Within CHGNet 0.3.0 (machine-learned potential), Hf₃CO₂ (space group Immm) (-1% equibiaxial strain in (001)) is found to have a lowest zone-centre optic mode frequency (negative when imaginary) of 64.50 cm⁻¹.
SrRhZn (space group P-6m2) was studied in HSE06, where its lowest zone-centre optic mode frequency (negative when imaginary) equals 103.1 cm⁻¹.
Within r2SCAN, TaW₅ (space group Cmmm) (at 3 GPa) is found to have a lowest zone-centre optic mode frequency (negative when imaginary) of 152.5 cm⁻¹.
Within r2SCAN, PbO2 (space group I41/amd) (-3% biaxial strain in the (100) plane) is found to have a lowest zone-centre optic mode frequency (negative when imaginary) of 79.16 cm⁻¹.
Within PBEsol, ZnSc₂In (space group Cmcm) is found to have a lowest zone-centre optic mode frequency (negative when imaginary) of 49.97 cm⁻¹.
Within PBEsol0, rhombohedral BiFeO3 (space group R3c) (-3% biaxial strain in the (0001) plane) is found to have a lowest zone-centre optic mode frequency (negative when imaginary) of 92.06 cm⁻¹.
Ag₂Al₂SSe₃ (space group C2) ([100] axis strained uniaxially by +3.6%) was studied in PBEsol, where its lowest zone-centre optic mode frequency (negative when imaginary) equals 27.63 cm⁻¹.
Within MACE-MPA-0 (machine-learned potential), LuAlNb₂O₈ (space group Cm) is found to have a lowest zone-centre optic mode frequency (negative when imaginary) of 87.75 cm⁻¹.